Compound, Symmetry, Case, Method, Remark, Defect formation energy [eV]
Sr2ScO3F, P4/nmm, "neutral Sr vacancy (22-fold site), 28-atom cell, from the pure elements", r2SCAN, -, 9.28
Hf2TaNbC4 (hafnium tantalum niobium carbide), "I4/mmm, #139", "neutral N_i, 32-atom cell, from the pure elements", PET-OMat-S (machine-learned potential), -, 3.29
Sn3Ge5Si4, Cm, "neutral Si vacancy (next to 3 Ge and 1 Si), 36-atom cell, from the pure elements", LDA, doubtful: it includes the strain energy of another functional's geometry, 1.59
La2Pd5Ge2 (lanthanum palladium germanide), "P4/mmm, #123", "neutral Ge_Pd (14-fold site), 36-atom cell, from the pure elements", r2SCAN, -, 0.80
Si4CGe3, "P-4m2, #115", "neutral V_Si (next to 4 Ge), 64-atom cell, from the pure elements", LDA, doubtful: it includes the strain energy of another functional's geometry, 1.64
Y3O4Cl, "Cmcm, #63", "neutral V_O (site 1 of 3), 32-atom cell, from the pure elements", r2SCAN, -, 6.97
intermetallic Ti5Cu2Al3, "P-1, #2", "neutral V_Cu, 30-atom cell, from the pure elements", PET-OMAD-S (machine-learned potential), -, 1.77
Ga6AlAs7 (gallium aluminum arsenide), "C2, #5", "neutral F_i, 56-atom cell, from the pure elements", PBEsol, -, -2.34
Ga8P3As5, "Cm, #8", "neutral P_As (site 2 of 5), 32-atom cell, from the pure elements", SevenNet-l3i5 (machine-learned potential), -, -0.14
InAl3P2Sb2, Cmm2, "neutral Sb-on-In antisite, 32-atom cell, from the pure elements", HSE06, -, 1.71
intermetallic Ta3Mo, "P-1, #2", "neutral V_Mo, 32-atom cell, Ta-rich", r2SCAN, -, 3.56
Al4Ta2C5 (aluminum tantalum carbide), "C2/m, #12", "neutral V_C (next to 4 Al), 33-atom cell, from the pure elements", HSE06, doubtful: it includes the strain energy of another functional's geometry, 1.31
Mg2ScGe, P4/mmm, "neutral Sc vacancy, 32-atom cell, from the pure elements", PET-OMAD-S (machine-learned potential), -, 1.61
KNaAu2Se2 (potassium sodium gold selenide), "Amm2, #38", "neutral Au_K, 24-atom cell, from the pure elements", HSE06, doubtful: it includes the strain energy of another functional's geometry, 2.12
AgBO2, C2/m, "neutral O vacancy (site 1 of 2), 32-atom cell, from the pure elements", optB86b-vdW, doubtful: it includes the strain energy of another functional's geometry, 4.95
Ag3PSe4, "P-43n, #218", "neutral V_P, 32-atom cell, from the pure elements", r2SCAN, doubtful: the cell's symmetry or starting geometry may have kept it from a lower structure, 3.09